DFT results

[r2SCAN+U] CuMgMn3O8 (C2/m): hole effective mass at 26° from the c* axis = 0.97 m0, mh* along b = 2.3 m0, effective hole mass 6° away from the [10−1] direction = 9.1 m0
[DFT (r2SCAN)] LaGaAl (C2/m): La 5d PDOS at EF (states/eV/La atom) = 0.67, La 4f PDOS at EF (states/eV/La atom) = 0.079, Ga 4s PDOS at EF (states/eV/Ga atom) = 0.031, Ga 4p PDOS at EF (states/eV/Ga atom) = 0.26, Al 3p PDOS at EF (states/eV/Al atom) = 0.18
[DFT (r2SCAN)] NaAgMgF4 (Imma): electron band mass = 0.64 m0
[r2SCAN+rVV10] Ag2SnSbSe4 (I4/mmm): first-neighbor distance r(Sb–Se) = 2.80 Å, first-neighbor distance r(Ag–Se) = 2.83 Å, first-neighbor distance r(Sn–Se) = 2.86 Å
[r2SCAN+rVV10] Ba(OH)2·H2O (Pmc21): E above hull = 2 meV atom⁻¹, E_coh per atom = 4.17 eV atom⁻¹, theoretical density = 3.96 g/cc [lab value: Ba(OH)2(H2O) (phase not stated): density 3.743 g/cm³ (298 K)]
[DFT (r2SCAN)] La3Co2Ge2 (Immm): cell volume per atom = 24 Å³ per atom
[DFT (r2SCAN)] Sc2Cu (Pnma): hyperbolic bandwidth = 0.00 eV, average interband ε₂ between 800 and 2500 nm = 32
[r2SCAN with spin–orbit coupling] TiFeNiPt (Pmmm): magnetic anisotropy constant K = 0.83 MJ/m³, magnetic anisotropy ΔE = 0.27 meV per magnetic atom, anisotropy field Ba = 4.9 T, hardness parameter κ = 2.42, theoretical maximum energy product = 35 kJ/m³, spin magnetization = 0.42 T
[DFT (r2SCAN)] Y2Ni2Zn15 (R-3m): abs. cross section per particle volume (small sphere in water, 400–700 nm) = 16 μm²/μm³, abs. cross section per particle volume (small sphere in water, 700–1350 nm) = 4.4 μm²/μm³
[r2SCAN+rVV10] La3PS6 (Cmc21): elastic constant C44 = 14.5 GPa, elastic constant C55 = 8.2 GPa, elastic constant C66 = 21.9 GPa
[DFT (r2SCAN)] Ag4ZnGa5 (C2/m): Drude plasma frequency = 6.71 eV, rms electron group velocity at EF = 10.4 ×10⁵ m/s, product of resistivity and mean free path = 11.9 ×10⁻¹⁶ Ω m², lowest Drude plasma frequency = 5.93 eV, largest intraband plasma frequency = 7.34 eV, resistivity scaling figure of merit ρλ for the best axis = 10.3 ×10⁻¹⁶ Ω m²
[DFT (r2SCAN)] Zn2MnPN4 (I-42m): electron band mass = 0.45 m0
[DFT (r2SCAN)] CrPd6Pt (P4/mmm): cell volume per atom = 15 Å³ per atom
[DFT (r2SCAN)] 2H-LiTaSe2: pressure coefficient of the band gap dE_g/dP = 5.4 meV/GPa, calculated V(dE_g/dV) = -0.40 eV, calculated change in the smallest direct energy gap per unit volumetric strain = -2.64 eV, bulk modulus (K) = 74.0 GPa
[DFT (r2SCAN)] Mn6NiPdN2 (P4/mmm): K0 = 137 GPa
[DFT (r2SCAN)] ScRuIrGa (Pmmm): elastic constant C44 = 103 GPa, elastic constant C55 = 106 GPa, elastic constant C66 = 76.1 GPa